Simulation summary

* Sn2O(C4O4)·H2O (C2/m): HSE06 theoretical monolayer band gap 3.67 eV
* ZnBr2 (I41/acd), Zn vacancy: r2SCAN+rVV10 with HSE06 band edges number of singly occupied orbitals in the +1 charge state 1, number of singly occupied orbitals in the 0 charge state 0.00, number of singly occupied orbitals in the -1 charge state 1, number of singly occupied orbitals in the -2 charge state 0.00
* (001)-oriented tetragonal U₃Si surface, terminated by 2 U, with USi beneath: r2SCAN vacuum work function 3.45 eV
* Cu₃Tb₃Sb₄ (I-43d), copper self-interstitial: HSE06 (remark: 4f levels left out) (0/+) donor level above the valence band 0.58 eV, (0/+) donor level below the conduction band 0.00 eV
* AlGeP (P3m1), Al vacancy, site 1a at 0 0 0, in the growth that favours it most: r2SCAN with HSE06 band edges (remark: further charges may be stable) defect formation energy ΔH_D,q (q = +1, E_F = E_V) 1.19 eV, defect formation energy ΔH_D,q (q = 0, E_F = E_V) 1.61 eV, defect formation energy ΔH_D,q (q = -1, E_F = E_V) 2.34 eV, defect formation energy ΔH_D,q (q = -2, E_F = E_V) 3.61 eV, defect formation energy ΔH_D,q (q = -3, E_F = E_V) 4.56 eV
* PtTeSe₄ (C2/m), tellurium self-interstitial: r2SCAN+rVV10 with HSE06 band edges (remark: further charges may be stable) (+/2+) double donor level above the valence band 0.40 eV, (+/2+) double donor level below the conduction band 0.02 eV, (0/+) donor level above the valence band 0.42 eV, (0/+) donor level below the conduction band 0.01 eV
* Zn2TeSe (P-4m2), Ni on Zn's site: HSE06 (-/0) acceptor level above the valence band 1.40 eV, (-/0) acceptor level below the conduction band 0.59 eV
* 4H-SnS₂, antisite tin on the sulfur sublattice, 2a (0, 0, 0.12): r2SCAN+rVV10 with HSE06 band edges (remark: further charges may be stable) emission bandwidth at 300 K for hole capture by a center of charge +2 0.39 eV
* tetragonal zircon BiVO4 (I41/amd), (101) surface, ending in Bi over 2 O, from the bulk band edges: r2SCAN CBM depth below vacuum 3.25 eV
* BaAgAs (P63/mmc), interstitial As: r2SCAN+rVV10 with HSE06 band edges (remark: further charges may be stable) (-/0) acceptor level above the valence band 0.01 eV, (-/0) acceptor level below the conduction band 0.68 eV
* hexagonal WN (P-6m2): r2SCAN density of states at the Fermi level with spin-orbit coupling 0.51 per eV per atom, cohesive energy including spin-orbit coupling 6.32 eV atom⁻¹
* Hf₃GeO₈ (I-42m), vanadium replacing hafnium, Wyckoff 4d, x = 0, y = 0.5, z = 0.25: r2SCAN with HSE06 band edges number of singly occupied orbitals in the +1 charge state 0.00, number of singly occupied orbitals in the 0 charge state 1, number of singly occupied orbitals in the -1 charge state 2, number of singly occupied orbitals in the -2 charge state 3, number of singly occupied orbitals in the -3 charge state 2
* AlYF₆ (Fm-3m), fluorine vacancy, under the most favorable growth conditions for the defect: r2SCAN with HSE06 band edges formation energy (E_F = E_g/2) -0.37 eV
* Ge5Si11 (P1), (010) surface, ending in Ge over Si and Si, from the bulk band edges: r2SCAN ionization energy 5.00 eV
* PbSb2O6-type SrSb2O6 (P-31m), neutral Sr vacancy, Sr-rich: r2SCAN ΔE_f 13.21 eV
* (001)-oriented Al₂CuAsSe₂ surface (I-4m2), terminated by a half layer of Cu, with Se beneath: r2SCAN mean in-plane tensile surface stress -0.1 N/m